Relaxed structures from a DFT study of atomic H adsorbed on Si-terminated CoSi2(111) precovered with 2.7 Me-amd per nm²

They can include metastable forms and reference structures, such as a clean host or a free molecule. Learned potentials proposed many of the starting structures, and made any amorphous part.

A slab (C16Co48H37N8Si96), relaxed in rev-vdW-DF2 with the first 72 atoms held:
205
Lattice="13.1029 0 0 -6.5515 11.3475 0 0 0 27.5" pbc="T T F"
Si 4.368 0 6
Si 10.919 0 6
Si 1.092 1.891 6
Si 7.643 1.891 6
Si -2.184 3.783 6
Si 4.368 3.783 6
Si 1.092 5.674 6
Si 7.643 5.674 6
Si -2.184 7.565 6
Si 4.368 7.565 6
Si -5.46 9.456 6
Si 1.092 9.456 6
Co 2.184 0 6.772
Co 8.735 0 6.772
Co -1.092 1.891 6.772
Co 5.46 1.891 6.772
Co 2.184 3.783 6.772
Co 8.735 3.783 6.772
Co -1.092 5.674 6.772
Co 5.459 5.674 6.772
Co -4.368 7.565 6.772
Co 2.184 7.565 6.772
Co -1.092 9.456 6.772
Co 5.459 9.456 6.772
Si 0 0 7.544
Si 6.551 0 7.544
Si 3.276 1.891 7.544
Si 9.827 1.891 7.544
Si 0 3.783 7.544
Si 6.551 3.783 7.544
Si -3.276 5.674 7.544
Si 3.276 5.674 7.544
Si 0 7.565 7.544
Si 6.551 7.565 7.544
Si -3.276 9.456 7.544
Si 3.276 9.456 7.544
Si 2.184 0 9.088
Si 8.735 0 9.088
Si -1.092 1.891 9.088
Si 5.46 1.891 9.088
Si 2.184 3.783 9.088
Si 8.735 3.783 9.088
Si -1.092 5.674 9.088
Si 5.459 5.674 9.088
Si -4.368 7.565 9.088
Si 2.184 7.565 9.088
Si -1.092 9.456 9.088
Si 5.459 9.456 9.088
Co 0 0 9.861
Co 6.551 0 9.861
Co 3.276 1.891 9.861
Co 9.827 1.891 9.861
Co 0 3.783 9.861
Co 6.551 3.783 9.861
Co -3.276 5.674 9.861
Co 3.276 5.674 9.861
Co 0 7.565 9.861
Co 6.551 7.565 9.861
Co -3.276 9.456 9.861
Co 3.276 9.456 9.861
Si 4.368 0 10.633
Si 10.919 0 10.633
Si 1.092 1.891 10.633
Si 7.643 1.891 10.633
Si -2.184 3.783 10.633
Si 4.368 3.783 10.633
Si 1.092 5.674 10.633
Si 7.643 5.674 10.633
Si -2.184 7.565 10.633
Si 4.368 7.565 10.633
Si -5.46 9.456 10.633
Si 1.092 9.456 10.633
Si 3.256 1.891 12.18
Si 9.83 1.89 12.176
Si 0.01 3.801 12.182
Si 6.555 3.799 12.172
Si 3.287 5.672 12.174
Si 9.836 5.651 12.18
Si -0.02 7.567 12.168
Si 6.527 7.57 12.178
Si -3.285 9.464 12.176
Si 3.302 9.471 12.172
Si -6.544 11.338 12.181
Si 0.017 11.333 12.176
Co 4.38 0.012 12.933
Co 7.633 1.908 12.921
Co 4.383 3.769 12.943
Co 1.104 5.71 12.943
Co 7.649 5.691 12.932
Co -2.215 7.558 12.944
Co 1.121 9.421 12.944
Co 10.942 0.023 12.976
Co 1.063 1.895 12.966
Co -2.166 3.756 12.966
Co 4.343 7.568 12.969
Co 7.635 9.445 12.954
Si 8.735 0.003 13.635
Si -1.089 9.454 13.636
Si 2.19 -0.001 13.681
Si 5.467 1.885 13.737
Si 2.189 3.79 13.652
Si 8.734 3.793 13.699
Si -1.091 5.681 13.688
Si 5.457 5.676 13.699
Si 5.454 9.458 13.723
Si -1.083 1.886 13.814
Si 2.189 7.564 13.78
Si 8.717 7.575 13.753
Si 4.396 0.021 15.242
Si 7.627 1.922 15.198
Si 4.392 3.723 15.229
Si 1.105 5.711 15.229
Si 7.666 5.692 15.204
Si -2.261 7.564 15.229
Si 1.144 9.413 15.243
Si 10.973 0.032 15.298
Si 1.055 1.856 15.292
Si -2.16 3.743 15.252
Si 4.308 7.57 15.267
Si -5.45 9.449 15.262
Co 8.757 0.025 15.893
Co 2.171 3.766 15.922
Co -1.073 9.449 15.9
Co 8.731 3.821 16.028
Co -1.108 5.682 16.001
Co 5.452 5.662 16.015
Co -4.334 11.338 15.961
Co 5.502 1.861 16.134
Co 5.441 9.474 16.057
Co 8.666 7.568 16.167
Co 2.182 7.535 16.328
Co -1.087 1.9 16.361
Si 0.06 11.255 16.537
Si 9.728 1.901 16.566
Si 0.059 3.877 16.575
Si 3.32 5.562 16.583
Si -0.111 7.579 16.568
Si 6.454 7.557 16.58
Si 3.279 1.869 16.675
Si 6.57 3.84 16.66
Si -3.234 5.656 16.674
Si -3.252 9.476 16.659
Si 3.246 9.525 16.706
Si -6.474 11.319 16.754
H 5.701 8.871 17.507
N 5.904 2.64 18.024
N -3.937 6.869 18.064
H 7.839 1.851 18.302
H 1.143 5.557 18.346
H 7.524 5.579 18.315
N 2.004 7.474 18.348
N -1.109 2.033 18.401
N 3.603 2.501 18.442
H 10.872 3.806 18.363
N -2.858 8.919 18.429
N 3.016 9.534 18.523
N 0.065 0.065 18.589
H 10.371 0.094 18.6
H -5.438 9.623 18.647
H 1.572 2.28 18.809
C 4.776 2.973 18.792
C -3.096 7.687 18.824
H -2.17 10.84 18.825
C 6.945 2.062 18.904
C 8.188 6.187 18.943
C -1.759 3.142 19.097
C 1.429 6.339 19.061
C 2.417 8.482 19.106
C -0.522 1.125 19.173
H 6.58 1.118 19.347
C 2.455 2.671 19.329
H -1.027 9.566 19.303
C -2.094 9.838 19.273
C 3.42 10.694 19.296
C -5.838 10.362 19.355
H 7.577 6.934 19.482
H 2.268 3.726 19.571
H 0.52 6.615 19.625
H 7.237 2.757 19.709
H -1.036 3.746 19.68
H 8.679 5.516 19.669
H 10.552 2.787 19.784
H 2.152 5.905 19.777
H 2.564 11.162 19.817
H 4.203 4.711 19.879
H -4.988 10.744 19.949
C 4.921 3.881 19.98
H 5.927 4.312 20.022
H -2.394 6.056 20.029
H 6.559 9.841 20.027
H 4.202 10.444 20.034
C -2.481 7.149 20.085
H -1.475 7.569 20.223
H 2.618 2.107 20.265
H -2.507 9.86 20.296
C 2.228 8.448 20.602
C -0.512 1.273 20.673
H 4.711 3.369 20.934
H 1.168 8.299 20.858
H -0.069 2.238 20.966
H -3.074 7.403 20.981
H 2.782 7.604 21.042
H 11.564 1.266 21.071
H 2.571 9.367 21.084
H 0.05 0.473 21.163

A slab (C16Co48H37N8Si96), relaxed in rev-vdW-DF2 with the first 72 atoms held:
205
Lattice="13.1029 0 0 -6.5515 11.3475 0 0 0 27.5" pbc="T T F"
Si 4.368 0 6
Si 10.919 0 6
Si 1.092 1.891 6
Si 7.643 1.891 6
Si -2.184 3.783 6
Si 4.368 3.783 6
Si 1.092 5.674 6
Si 7.643 5.674 6
Si -2.184 7.565 6
Si 4.368 7.565 6
Si -5.46 9.456 6
Si 1.092 9.456 6
Co 2.184 0 6.772
Co 8.735 0 6.772
Co -1.092 1.891 6.772
Co 5.46 1.891 6.772
Co 2.184 3.783 6.772
Co 8.735 3.783 6.772
Co -1.092 5.674 6.772
Co 5.459 5.674 6.772
Co -4.368 7.565 6.772
Co 2.184 7.565 6.772
Co -1.092 9.456 6.772
Co 5.459 9.456 6.772
Si 0 0 7.544
Si 6.551 0 7.544
Si 3.276 1.891 7.544
Si 9.827 1.891 7.544
Si 0 3.783 7.544
Si 6.551 3.783 7.544
Si -3.276 5.674 7.544
Si 3.276 5.674 7.544
Si 0 7.565 7.544
Si 6.551 7.565 7.544
Si -3.276 9.456 7.544
Si 3.276 9.456 7.544
Si 2.184 0 9.088
Si 8.735 0 9.088
Si -1.092 1.891 9.088
Si 5.46 1.891 9.088
Si 2.184 3.783 9.088
Si 8.735 3.783 9.088
Si -1.092 5.674 9.088
Si 5.459 5.674 9.088
Si -4.368 7.565 9.088
Si 2.184 7.565 9.088
Si -1.092 9.456 9.088
Si 5.459 9.456 9.088
Co 0 0 9.861
Co 6.551 0 9.861
Co 3.276 1.891 9.861
Co 9.827 1.891 9.861
Co 0 3.783 9.861
Co 6.551 3.783 9.861
Co -3.276 5.674 9.861
Co 3.276 5.674 9.861
Co 0 7.565 9.861
Co 6.551 7.565 9.861
Co -3.276 9.456 9.861
Co 3.276 9.456 9.861
Si 4.368 0 10.633
Si 10.919 0 10.633
Si 1.092 1.891 10.633
Si 7.643 1.891 10.633
Si -2.184 3.783 10.633
Si 4.368 3.783 10.633
Si 1.092 5.674 10.633
Si 7.643 5.674 10.633
Si -2.184 7.565 10.633
Si 4.368 7.565 10.633
Si -5.46 9.456 10.633
Si 1.092 9.456 10.633
Si 3.26 1.892 12.175
Si 9.833 1.904 12.174
Si 0.013 3.804 12.18
Si 6.565 3.802 12.174
Si -3.247 5.665 12.172
Si 3.263 5.666 12.174
Si -0.024 7.562 12.175
Si 6.517 7.568 12.17
Si -3.264 9.461 12.173
Si 3.285 9.485 12.175
Si -6.54 11.333 12.178
Si 0.012 11.324 12.176
Co 4.389 0.014 12.941
Co 7.633 1.886 12.916
Co 4.38 3.773 12.935
Co 7.667 5.715 12.936
Co 7.654 9.42 12.939
Co 10.937 0.036 12.953
Co 1.064 1.891 12.959
Co -2.155 3.771 12.98
Co 1.085 5.7 12.979
Co -2.207 7.567 12.97
Co 4.317 7.577 12.956
Co 1.109 9.426 12.95
Si 8.738 3.792 13.63
Si 5.459 5.681 13.633
Si -4.361 11.342 13.647
Si 8.734 0.002 13.682
Si 5.466 1.9 13.732
Si 2.188 3.784 13.663
Si -1.096 5.679 13.733
Si -1.093 9.456 13.701
Si 5.457 9.458 13.673
Si -1.083 1.902 13.804
Si -4.36 7.567 13.776
Si 2.167 7.551 13.798
Si 4.396 0.049 15.227
Si 10.934 0.037 15.235
Si 7.619 1.87 15.19
Si 4.396 3.753 15.246
Si 7.7 5.712 15.236
Si 1.117 9.41 15.229
Si 7.659 9.406 15.222
Si 1.049 1.91 15.283
Si -2.118 3.755 15.305
Si 1.121 5.683 15.298
Si 4.282 7.543 15.254
Si -2.244 7.558 15.267
Co 2.171 0 15.915
Co 2.21 3.772 15.931
Co 8.765 3.761 15.887
Co 5.485 5.676 15.895
Co 5.444 9.444 15.973
Co -1.095 9.459 16.018
Co 2.159 11.326 15.998
Co 5.502 1.915 16.13
Co -1.094 5.668 16.067
Co 12.011 1.865 16.348
Co -4.372 7.585 16.321
Co 2.149 7.549 16.354
Si 6.619 3.872 16.536
Si 9.727 1.884 16.553
Si 6.437 7.548 16.561
Si -0.1 7.587 16.605
Si 3.319 9.522 16.578
Si -3.23 9.558 16.587
Si -6.49 11.249 16.557
Si 3.276 1.897 16.664
Si 3.334 5.606 16.692
Si 9.808 5.608 16.706
Si 0.017 11.282 16.665
Si 0.072 3.796 16.751
H -0.855 6.279 17.523
N 5.902 1.135 18.024
H 7.836 1.929 18.294
N 8.524 7.634 18.339
H -5.404 9.566 18.343
H 4.294 11.284 18.335
N 3.598 1.264 18.434
N 11.977 1.707 18.382
N 2.314 7.729 18.373
H 0.975 9.344 18.436
N 9.555 5.584 18.519
N 3.568 5.803 18.498
N 0.03 3.685 18.585
H 10.399 3.695 18.601
H 4.458 3.931 18.577
H 0.964 5.533 18.687
C 4.773 0.803 18.793
H 1.567 1.489 18.8
C 6.95 1.705 18.903
C 7.903 8.75 19.047
C 11.332 0.589 19.069
C 8.918 6.618 19.096
C 3.063 6.898 19.092
C 1.64 8.796 19.116
C -0.551 2.615 19.159
C 4.319 4.801 19.235
C 2.447 1.091 19.317
C 9.949 4.419 19.29
H 6.587 2.64 19.365
C 0.604 4.759 19.375
H 2.257 0.034 19.549
H 5.325 5.161 19.52
H 6.937 8.468 19.509
H 2.354 9.526 19.542
H 5.509 11.318 19.629
H 7.255 0.998 19.693
H 10.555 0.937 19.775
H 9.081 3.921 19.759
H -4.539 9.14 19.844
H 1.022 8.385 19.937
H -2.362 10.438 19.914
H 1.464 4.418 19.977
H -0.142 5.226 20.044
H -0.631 10.818 20.032
C -1.632 11.261 19.993
H 3.78 4.463 20.139
H -2.417 4.673 20.071
H 2.61 1.645 20.259
C 8.662 6.619 20.581
C 3.324 7.149 20.554
C -0.543 2.457 20.658
H 3.558 8.209 20.726
H 7.601 6.825 20.79
H 4.724 0.444 20.94
H -0.131 1.476 20.941
H 4.161 6.547 20.922
H 8.925 5.666 21.048
H 11.536 2.494 21.061
H -3.858 7.413 21.075
H 0.048 3.234 21.152
H 2.436 6.91 21.165

A slab (C16Co48H37N8Si96), relaxed in rev-vdW-DF2 with the first 72 atoms held:
205
Lattice="13.1029 0 0 -6.5515 11.3475 0 0 0 27.5" pbc="T T F"
Si 4.368 0 6
Si 10.919 0 6
Si 1.092 1.891 6
Si 7.643 1.891 6
Si -2.184 3.783 6
Si 4.368 3.783 6
Si 1.092 5.674 6
Si 7.643 5.674 6
Si -2.184 7.565 6
Si 4.368 7.565 6
Si -5.46 9.456 6
Si 1.092 9.456 6
Co 2.184 0 6.772
Co 8.735 0 6.772
Co -1.092 1.891 6.772
Co 5.46 1.891 6.772
Co 2.184 3.783 6.772
Co 8.735 3.783 6.772
Co -1.092 5.674 6.772
Co 5.459 5.674 6.772
Co -4.368 7.565 6.772
Co 2.184 7.565 6.772
Co -1.092 9.456 6.772
Co 5.459 9.456 6.772
Si 0 0 7.544
Si 6.551 0 7.544
Si 3.276 1.891 7.544
Si 9.827 1.891 7.544
Si 0 3.783 7.544
Si 6.551 3.783 7.544
Si -3.276 5.674 7.544
Si 3.276 5.674 7.544
Si 0 7.565 7.544
Si 6.551 7.565 7.544
Si -3.276 9.456 7.544
Si 3.276 9.456 7.544
Si 2.184 0 9.088
Si 8.735 0 9.088
Si -1.092 1.891 9.088
Si 5.46 1.891 9.088
Si 2.184 3.783 9.088
Si 8.735 3.783 9.088
Si -1.092 5.674 9.088
Si 5.459 5.674 9.088
Si -4.368 7.565 9.088
Si 2.184 7.565 9.088
Si -1.092 9.456 9.088
Si 5.459 9.456 9.088
Co 0 0 9.861
Co 6.551 0 9.861
Co 3.276 1.891 9.861
Co 9.827 1.891 9.861
Co 0 3.783 9.861
Co 6.551 3.783 9.861
Co -3.276 5.674 9.861
Co 3.276 5.674 9.861
Co 0 7.565 9.861
Co 6.551 7.565 9.861
Co -3.276 9.456 9.861
Co 3.276 9.456 9.861
Si 4.368 0 10.633
Si 10.919 0 10.633
Si 1.092 1.891 10.633
Si 7.643 1.891 10.633
Si -2.184 3.783 10.633
Si 4.368 3.783 10.633
Si 1.092 5.674 10.633
Si 7.643 5.674 10.633
Si -2.184 7.565 10.633
Si 4.368 7.565 10.633
Si -5.46 9.456 10.633
Si 1.092 9.456 10.633
Si 6.516 0.003 12.172
Si 3.289 1.916 12.179
Si 9.836 1.897 12.176
Si 0.019 3.763 12.177
Si 6.553 3.777 12.175
Si 3.282 5.684 12.176
Si 9.812 5.676 12.175
Si 0.007 7.577 12.173
Si 6.565 7.589 12.178
Si -3.291 9.449 12.179
Si 3.301 9.445 12.174
Si 6.538 11.345 12.178
Co 10.908 0.001 12.949
Co 7.642 1.872 12.921
Co -2.159 3.799 12.941
Co 1.083 5.671 12.925
Co -2.175 7.556 12.938
Co 1.106 9.487 12.925
Co 4.322 0.007 12.969
Co 1.115 1.861 12.957
Co 4.384 3.813 12.962
Co 7.613 5.676 12.954
Co 4.397 7.551 12.974
Co -5.472 9.483 12.991
Si 8.74 3.779 13.639
Si 2.187 7.576 13.643
Si -1.092 9.459 13.65
Si 8.739 0.009 13.733
Si -1.089 1.894 13.689
Si 5.459 1.889 13.691
Si 2.183 3.786 13.691
Si -1.085 5.685 13.738
Si -4.365 7.566 13.664
Si 5.449 9.462 13.744
Si 5.467 5.679 13.799
Si -4.382 11.328 13.81
Si 10.875 0.007 15.233
Si 1.126 1.832 15.243
Si 7.635 1.85 15.196
Si -2.162 3.832 15.227
Si 4.382 3.809 15.247
Si 1.071 5.666 15.201
Si -2.162 7.542 15.249
Si 1.12 9.49 15.204
Si 7.597 5.691 15.275
Si 4.434 7.522 15.28
Si -5.458 9.458 15.319
Si -2.272 11.315 15.27
Co 8.714 3.781 15.904
Co -4.355 7.546 15.932
Co 2.231 7.559 15.909
Co -1.067 9.458 15.926
Co -1.087 1.906 16.003
Co 5.448 1.853 16.007
Co 2.162 3.766 16.008
Co 8.746 0.034 16.146
Co -1.059 5.702 16.137
Co 5.435 9.462 16.104
Co 5.462 5.651 16.353
Co -4.391 11.324 16.369
Si 13.003 0.04 16.611
Si 3.32 1.958 16.599
Si 9.87 1.977 16.554
Si 6.606 3.683 16.55
Si 3.175 5.674 16.573
Si 0.072 7.656 16.555
Si 0.017 3.724 16.661
Si 9.815 5.674 16.657
Si -3.229 9.374 16.703
Si 3.233 9.449 16.681
Si -0.08 11.314 16.654
Si 6.619 7.588 16.762
H 4.847 9.439 17.543
N -0.682 4.907 18.026
N 1.298 11.339 18.023
H 7.595 2.068 18.267
H 4.32 3.702 18.341
H 1.252 5.69 18.316
N 2.274 0.111 18.397
H 1.115 1.862 18.422
N 10.114 5.025 18.422
N 5.376 5.519 18.388
H -2.096 7.671 18.528
N 2.55 9.406 18.452
N -3.087 9.493 18.526
N 6.489 7.523 18.596
H 7.287 9.434 18.688
C -1.815 4.561 18.782
H 8.087 5.288 18.801
C 1.575 10.21 18.805
C 7.788 1.187 18.893
C 0.358 5.468 18.917
H 3.782 7.778 18.851
C 1.633 1.203 19.13
C 4.769 4.38 19.075
C -3.618 10.57 19.134
C 5.891 6.461 19.168
C 8.957 4.84 19.296
C 2.953 8.312 19.333
C -2.514 8.378 19.259
H 8.755 1.313 19.414
H -0.012 6.4 19.381
C 6.912 8.671 19.38
H 8.739 3.777 19.475
H 2.138 7.588 19.486
H 6.973 1.119 19.634
H 2.363 1.821 19.687
H 5.516 3.799 19.65
H 0.653 4.757 19.708
H 0.879 0.82 19.846
H 3.967 4.699 19.769
H 10.683 2.845 19.893
H -3.276 7.843 19.856
H -1.694 8.687 19.926
H 6.072 9.119 19.941
H -0.68 3.188 19.986
C -1.673 3.652 19.968
H -0.188 10.481 19.992
H 7.72 8.418 20.089
C 0.777 9.963 20.052
H 0.592 8.887 20.173
H 9.133 5.341 20.265
H 3.279 8.71 20.309
C -3.481 10.748 20.623
C 5.823 6.347 20.671
H 3.567 0.358 20.848
H -1.841 4.174 20.926
H 6.235 5.383 21.004
H 4.779 6.38 21.021
H 1.305 10.313 20.957
H -2.901 9.942 21.083
H -4.468 10.782 21.11
H 6.376 7.149 21.17

A slab (C16Co48H37N8Si96), relaxed in rev-vdW-DF2 with the first 72 atoms held:
205
Lattice="13.1029 0 0 -6.5515 11.3475 0 0 0 27.5" pbc="T T F"
Si 4.368 0 6
Si 10.919 0 6
Si 1.092 1.891 6
Si 7.643 1.891 6
Si -2.184 3.783 6
Si 4.368 3.783 6
Si 1.092 5.674 6
Si 7.643 5.674 6
Si -2.184 7.565 6
Si 4.368 7.565 6
Si -5.46 9.456 6
Si 1.092 9.456 6
Co 2.184 0 6.772
Co 8.735 0 6.772
Co -1.092 1.891 6.772
Co 5.46 1.891 6.772
Co 2.184 3.783 6.772
Co 8.735 3.783 6.772
Co -1.092 5.674 6.772
Co 5.459 5.674 6.772
Co -4.368 7.565 6.772
Co 2.184 7.565 6.772
Co -1.092 9.456 6.772
Co 5.459 9.456 6.772
Si 0 0 7.544
Si 6.551 0 7.544
Si 3.276 1.891 7.544
Si 9.827 1.891 7.544
Si 0 3.783 7.544
Si 6.551 3.783 7.544
Si -3.276 5.674 7.544
Si 3.276 5.674 7.544
Si 0 7.565 7.544
Si 6.551 7.565 7.544
Si -3.276 9.456 7.544
Si 3.276 9.456 7.544
Si 2.184 0 9.088
Si 8.735 0 9.088
Si -1.092 1.891 9.088
Si 5.46 1.891 9.088
Si 2.184 3.783 9.088
Si 8.735 3.783 9.088
Si -1.092 5.674 9.088
Si 5.459 5.674 9.088
Si -4.368 7.565 9.088
Si 2.184 7.565 9.088
Si -1.092 9.456 9.088
Si 5.459 9.456 9.088
Co 0 0 9.861
Co 6.551 0 9.861
Co 3.276 1.891 9.861
Co 9.827 1.891 9.861
Co 0 3.783 9.861
Co 6.551 3.783 9.861
Co -3.276 5.674 9.861
Co 3.276 5.674 9.861
Co 0 7.565 9.861
Co 6.551 7.565 9.861
Co -3.276 9.456 9.861
Co 3.276 9.456 9.861
Si 4.368 0 10.633
Si 10.919 0 10.633
Si 1.092 1.891 10.633
Si 7.643 1.891 10.633
Si -2.184 3.783 10.633
Si 4.368 3.783 10.633
Si 1.092 5.674 10.633
Si 7.643 5.674 10.633
Si -2.184 7.565 10.633
Si 4.368 7.565 10.633
Si -5.46 9.456 10.633
Si 1.092 9.456 10.633
Si 6.545 0.027 12.189
Si 3.269 1.87 12.18
Si 9.817 1.879 12.162
Si -0.013 3.736 12.183
Si 6.587 3.809 12.173
Si 3.276 5.673 12.165
Si 9.818 5.658 12.173
Si -0.018 7.582 12.172
Si 6.603 7.561 12.184
Si -3.285 9.47 12.171
Si 3.28 9.474 12.173
Si -6.521 11.325 12.18
Co 10.94 0.02 12.931
Co 4.384 3.777 12.894
Co 1.086 5.666 12.911
Co -2.23 7.582 12.93
Co 4.385 7.567 12.899
Co 1.094 9.474 12.931
Co 1.107 1.853 13
Co 7.66 1.923 12.969
Co 10.877 3.741 12.956
Co -5.412 9.454 13.037
Co -2.205 11.336 12.971
Co 7.694 5.675 13.055
Si 2.19 3.78 13.645
Si -1.101 5.663 13.566
Si 5.461 5.676 13.62
Si 2.183 7.569 13.641
Si 5.469 9.453 13.62
Si 8.745 0.015 13.699
Si -1.067 1.884 13.747
Si 5.465 1.901 13.664
Si -1.08 9.45 13.707
Si 8.728 3.775 13.837
Si -4.37 7.568 13.844
Si -4.357 11.341 13.848
Si 10.928 0.012 15.217
Si 10.887 3.724 15.243
Si 4.363 3.779 15.179
Si 1.092 5.669 15.213
Si -2.181 7.563 15.21
Si 4.331 7.569 15.199
Si 1.115 9.482 15.235
Si 1.1 1.846 15.331
Si 7.623 1.923 15.28
Si -2.159 11.326 15.267
Si 7.635 5.668 15.378
Si -5.449 9.448 15.366
Co -1.148 5.644 15.8
Co 5.451 1.869 15.946
Co 2.179 3.767 15.924
Co 5.422 5.669 15.871
Co 2.156 7.576 15.93
Co 5.43 9.465 15.869
Co 8.746 0.037 16.011
Co -1.032 9.378 16.045
Co -1.05 1.934 16.127
Co 8.728 3.766 16.394
Co 8.73 7.571 16.368
Co -4.331 11.311 16.363
Si -3.181 5.667 16.509
Si 9.864 1.811 16.625
Si 3.329 1.994 16.609
Si 3.265 5.675 16.576
Si -3.133 9.426 16.583
Si 3.276 9.448 16.605
Si 6.443 3.793 16.695
Si 0.03 3.961 16.716
Si 0.002 7.364 16.733
Si 6.437 7.57 16.656
Si 0.016 11.333 16.664
Si 6.503 11.299 16.711
H 11.374 1.897 17.554
H 4.384 0.152 18.424
N 8.741 3.749 18.427
N 8.729 7.479 18.41
N -4.258 11.259 18.404
N 6.441 3.747 18.525
H -2.283 4.002 18.52
N 0.263 4.452 18.53
N 0.233 6.859 18.544
N 6.428 7.492 18.48
H -2.294 7.73 18.481
H 4.369 7.812 18.55
N 6.548 11.153 18.537
H 4.367 3.94 18.574
H 4.461 11.106 18.588
H 0.704 2.418 18.651
H 0.594 8.914 18.684
C 7.631 3.643 19.146
C 0.279 5.655 19.149
C 7.611 7.389 19.114
C -5.353 11.162 19.144
C -2.99 11.333 19.13
C 9.995 3.688 19.172
C 5.168 7.437 19.207
C -3.115 7.453 19.155
C 0.558 3.261 19.34
C 5.184 3.646 19.251
C 5.304 11.14 19.294
C 0.487 8.056 19.364
H 10.213 2.663 19.529
H 4.902 6.407 19.5
H 4.987 2.615 19.59
H -2.885 6.45 19.56
H -2.769 10.4 19.68
H 11.744 0.696 19.92
H 3.564 0.821 19.854
H 1.484 3.384 19.926
H 1.418 7.962 19.944
H 5.22 10.248 19.936
H -0.273 2.997 20.02
H -3.117 8.175 19.993
H -0.35 8.282 20.048
H 5.159 4.324 20.121
H 9.989 4.357 20.052
H 5.189 8.072 20.108
C 7.691 3.368 20.628
C 7.613 7.168 20.608
C -5.269 11.105 20.649
C 0.422 5.647 20.656
H 8.36 2.515 20.819
H 1.488 5.649 20.946
H 6.767 6.534 20.903
H 8.538 6.689 20.944
H 6.707 3.127 21.038
H -4.506 10.383 20.972
H 1.584 0.738 21.054
H -0.038 4.757 21.097
H -0.043 6.529 21.106
H -6.225 10.832 21.104
H 8.095 4.227 21.185
H 7.513 8.122 21.152
